Simulation summary

Within r²SCAN+rVV10, the point defect C_As in monoclinic arsenic triselenide (P21/c, no. 14) (4e position, CN = 3 (Se), average neighbour distance 2.42 Å) is found to have a shortest C–Se separation, defect charge +1 of 1.85 Å, a carbon displacement from the lattice site in the +1 charge state of 0.93 Å, a shortest C–Se separation, defect charge 0 of 1.87 Å, a carbon displacement from the lattice site in the 0 charge state of 1.02 Å, a shortest C–Se separation, defect charge -1 of 1.83 Å and a carbon displacement from the lattice site in the -1 charge state of 1.06 Å.